Calculated properties

Task: estimate the DFT (PBEsol) result for Ba4BiSb3O10 [P1].
Answer: lattice constant b 7.225 Å, lattice constant c 7.455 Å, density 6.667 g/cm³ and mean distance to the nearest neighbour 2.137 Å

Q: What does AM05 give for Au2TiF6 [P-31m] (remark: doubtful: the cell is unstable against strain in DFT)?
A: The elastic constant C11 is 46.99 GPa, the elastic constant C12 is 47.04 GPa, the elastic constant C13 is 68.16 GPa, the elastic constant C33 is 151.6 GPa and the elastic constant C44 is -17.11 GPa.